1. low-density non-crystalline InGaZnO4 (mass density 5.53 g/cm³), O atom (bonded to 3 In; to 2 In and 1 Ga without the defect; 2.72 Å from the defect) at interstitial H (charge -1; as a hydroxyl; nearest metals Ga at 2.3 Å, Ga at 2.4 Å, Ga at 3.0 Å, Ga at 3.0 Å and Ga at 3.1 Å): HSE06 on r2SCAN geometries (remark: such values missed their lab check; a learned potential made the glass; metals trap two of the electrons, and in HSE06 such forms are almost never as stable as charge +1; includes a lasting rearrangement of the glass) ¹⁷O C_Q -5.64 MHz